Simulation summary

DFT-PBEsol gives the barium iridium rhodium carbide BaIrRhC2 (No. 119) (in the BaIrRhB2 lattice) a density of states within about 0.2 eV of the Fermi level of 0.334 states/eV per atom, a Drude plasma energy (mean over directions) of 2.427 eV, a Drude plasma energy (in the basal plane) of 2.262 eV, a Drude plasma energy (along c) of 2.728 eV, a resistivity times mean free path, ρλ (mean over directions) of 28.24 10⁻¹⁶ Ω m² and a resistivity times mean free path, ρλ (in the basal plane) of 29.52 10⁻¹⁶ Ω m².